A Zn atom (bonded to 4 O at 1.92 to 1.99 Å) in non-crystalline InGaZnO4 formed by cooling at 270 kelvin per picosecond (pristine structure from quench run 7) was studied in HSE06 on r2SCAN geometries (remark: such values missed their lab check; a learned potential made the glass), where its ⁶⁷Zn quadrupole coupling constant (C_Q) equals 18.0 MHz.

A Zn atom (bonded to 4 O; 2.09 Å from the defect) at an O vacancy (charge 0; the missing O was bonded to 1 Ga and 3 Zn; nearest metals Zn at 2.1 Å, Zn at 2.1 Å, Zn at 2.5 Å, Ga at 2.6 Å and Ga at 3.1 Å) in amorphous multicomponent oxide with In, Ga and Zn cations in a mole ratio of 1:3:6 was studied in r2SCAN meta-GGA (remark: such values missed their lab check; a learned potential made the glass), where its ⁶⁷Zn quadrupole coupling constant (C_Q) equals 40.7 MHz and its EFG asymmetry parameter η equals 0.76.

Within LAK on r2SCAN geometries, a Zn atom (bonded to 3 O; to 4 O without the defect; 3.40 Å from the defect) at interstitial H (charge -1; as a hydroxyl; nearest metals In at 2.5 Å, In at 2.6 Å, In at 2.6 Å, In at 2.7 Å and Zn at 3.4 Å) in amorphous multicomponent oxide with In, Ga and Zn cations in a mole ratio of 5:1:3 (remark: such values missed their lab check; a learned potential made the glass; it may ionize in a larger cell; metals trap two of the electrons, and in HSE06 such forms are almost never as stable as charge +1; includes a lasting rearrangement of the glass) is found to have a ⁶⁷Zn quadrupole coupling constant (C_Q) of -15.7 MHz.